## Mg4Pt5Al (space group P4/mmm, tetragonal)
r2SCAN meta-GGA results
DOS(EF) (with SOC): 0.26 per eV per atom
SOC-corrected cohesive energy: 4.54 eV atom⁻¹

## Ag3Bi (space group P6_3/mmc, hexagonal)
r2SCAN meta-GGA results
DOS(EF) (with SOC): 0.28 per eV per atom

## Y9C4OI8 (space group Pmmn, orthorhombic)
r2SCAN+rVV10 results
DOS(EF) (with SOC): 0.23 per eV per atom

## Ca3Au3Sn (space group C2/m, monoclinic)
r2SCAN meta-GGA results
DOS(EF) (with SOC): 0.49 per eV per atom

## Fe2Pd3Pt (space group Cmcm, orthorhombic)
r2SCAN meta-GGA results
DOS(EF) (with SOC): 0.49 per eV per atom

## AcCCl (space group C2/m, monoclinic)
r2SCAN+rVV10 results
DOS(EF) (with SOC): 0.36 per eV per atom

## WPt5Zn4 (space group P4/mmm)
r2SCAN meta-GGA results
DOS(EF) (with SOC): 0.28 per eV per atom
SOC-corrected cohesive energy: 4.43 eV atom⁻¹

## K2AgSnBr6 (space group I4/m, tetragonal)
r2SCAN+rVV10 results
DOS(EF) (with SOC): 0.17 per eV per atom

## Zr2Cu2Sn (space group P4/mbm)
r2SCAN meta-GGA results
DOS(EF) (with SOC): 0.41 per eV per atom

## Ta3PdAu (space group I4mm, tetragonal)
r2SCAN meta-GGA results
DOS(EF) (with SOC): 0.56 per eV per atom

## YbCo2 (space group Fd-3m, cubic)
r2SCAN meta-GGA results
DOS(EF) (with SOC): 1.49 per eV per atom

## PdPtBi6 (space group R-3)
r2SCAN+rVV10 results
DOS(EF) (with SOC): 0.48 per eV per atom

## Ta2MoCr (space group P4/mmm, tetragonal)
r2SCAN meta-GGA results
DOS(EF) (with SOC): 0.82 per eV per atom

## In2GaSn3 (space group C2/m, monoclinic)
r2SCAN meta-GGA results
DOS(EF) (with SOC): 0.45 per eV per atom

## Y3PtZn3Ge2 (space group P-62m, hexagonal)
r2SCAN meta-GGA results
DOS(EF) (with SOC): 0.37 per eV per atom

## neptunium diboride (NpB2) (space group P6/mmm, hexagonal)
r2SCAN meta-GGA results
DOS(EF) (with SOC): 0.62 per eV per atom

## Pd6PtSi (space group R-3, rhombohedral)
r2SCAN meta-GGA results
DOS(EF) (with SOC): 0.53 per eV per atom

## LaHfNi2Al4 (space group Amm2, orthorhombic)
r2SCAN meta-GGA results
DOS(EF) (with SOC): 0.40 per eV per atom
SOC-corrected cohesive energy: 4.70 eV atom⁻¹

## Y2Hf4In3N3 (space group C2/c)
r2SCAN meta-GGA results
DOS(EF) (with SOC): 0.31 per eV per atom

## Li4Sc3US8 (space group R-3m, rhombohedral)
r2SCAN meta-GGA results
DOS(EF) (with SOC): 0.12 per eV per atom

## Ag6PuF12 (space group R-3, rhombohedral)
r2SCAN meta-GGA results
DOS(EF) (with SOC): 0.49 per eV per atom

## Sc2HfZr6 (space group C2/m, monoclinic)
r2SCAN meta-GGA results
DOS(EF) (with SOC): 1.07 per eV per atom
SOC-corrected cohesive energy: 5.25 eV atom⁻¹

## Tl-2212 (Tl2Ba2CaCu2O8) (space group I4/mmm, tetragonal)
r2SCAN meta-GGA results
DOS(EF) (with SOC): 0.08 per eV per atom

## Hf4NiSi (space group I422, tetragonal)
r2SCAN meta-GGA results
DOS(EF) (with SOC): 1.01 per eV per atom
SOC-corrected cohesive energy: 6.06 eV atom⁻¹